compound & symmetry & system & functional & remark & result \\
\hline
SrPbSn2O6 & I-42m & - & MACE-MPA-0 (machine-learned potential) & without LO-TO splitting & highest zone-center phonon 671 cm⁻¹ \\
Pb2SbVO6 & Amm2 & - & PBE+U & - & density of states within about 0.2 eV of the Fermi level 0.139 states/eV per atom; spin polarisation near the Fermi level 69.05 %; largest spin moment on one atom 1.702 μB \\
In5GaP6 & P31m & - & PBE & - & hole mass (harmonic mean over directions) 0.142 m_e; shear modulus (Hill average) 33.22 GPa; Young's modulus (Hill average) 84.50 GPa; elastic constant C11 109.5 GPa; elastic constant C12 42.95 GPa \\
Fe2NiB3 & Cmcm & -1.5% biaxial strain in the (001) plane & PBE & - & magnetic moment 0.20 μB per atom \\